| compound | theory | remark | electronic dielectric constant | static dielectric constant |
|---|---|---|---|---|
| a-In$_{0.85}$Sn$_{0.15}$O$_{1.57}$ | r2SCAN+rVV10 | a learned potential made the glass | 4.52 | 17.2 |
| a-Zn$_{0.42}$Sn$_{0.31}$Ga$_{0.22}$In$_{0.05}$O$_{1.445}$ | r2SCAN+rVV10 | a learned potential made the glass | 4.18 | 14.8 |
| amorphous Si60Na33B7 oxide | r2SCAN+rVV10 | a learned potential made the glass | 2.22 | 5.72 |
| amorphous Si80B20 oxynitride with 80% N | r2SCAN+rVV10 | a learned potential made the glass | 3.74 | 7.44 |